Formula, Space group, Method, L* (CIELAB colour), a* coordinate in CIELAB color space, CIELAB yellow-blue coordinate b*, C*
BaLaMn2O6, P4/mmm, r2SCAN+U, 45, 15, 18, 23
Mg2Ni3P, P63/mmc, r2SCAN, 74, 4, -5, 6
ScRu5Al4, P4/mmm, r2SCAN, 65, 9, -5, 11
CuPdMg4, I422, r2SCAN, 93, -2, 6, 6
GaPt2Sr, R-3m, r2SCAN, 80, 1, 7, 7
IrRhTaTi, I-4m2, r2SCAN, 79, -4, -1, 4
PdRuLaSi2, I-4m2, r2SCAN, 75, 4, 8, 9
PdY4PSe2, P2/m, r2SCAN, 59, -9, -10, 13
In3Ni2Y2, C2/m, r2SCAN, 78, 0.00, 5, 5
Au5Mg, P-62m, r2SCAN, 91, -3, 21, 21
CaY5Bi6, C2/m, r2SCAN+rVV10, 65, 1, -3, 3
Sn2Ag3La2, C2/m, r2SCAN, 76, -2, 2, 3